DFT results

r2SCAN+SOC run on Hf2Nb2S10Zr, 2D form finished: work function Φ = 5.79 eV
WC run on (11-20) AuCoLi2Mg4 surface in R-3m, 4.5 Å film finished: work function Φ = 3.15 eV
DFT (PBE) run on NiSi (nickel monosilicide), (001)-oriented film, about 8 Å thick, with Ge for the outermost Si finished: work function Φ = 4.49 eV
DFT (PBE) run on TaN (tantalum nitride), (11-20)-oriented film, about 10 Å thick, with Nb for the outermost Ta finished: work function Φ = 4.02 eV